Calculated properties

r2SCAN predicts that theta-TaN has a shear modulus μ of 258 GPa and a Young's modulus (Y) of 625 GPa. Measurements on TaN (hexagonal) find a Young's modulus of 590 GPa. r2SCAN gives LiMo₂O₄ (space group P2₁/c, No. 14) a maximum local moment m_max of 0.81 μB, a magnetization of 0.00 T, a magnitude of the spin polarization at the Fermi level of 0.0 % and a magnetic energy difference ΔE = E_other − EFM (lowest-energy other order) of -43 meV per magnetic atom. r2SCAN predicts that MnNiCu (space group P4mm) has a volumetric mass density of 8.09 g/cm3, an energy above the convex hull of competing phases of 63 meV/atom and a cohesion energy of 4.06 eV/atom. r2SCAN gives NaLaZn₂Sn₂ (space group P6₃/mmc, No. 194) (no spin) a volumetric mass density of 6.14 g/cm3, a cohesion energy of 2.86 eV/atom and a Fermi-level density of states of 0.28 per eV per atom.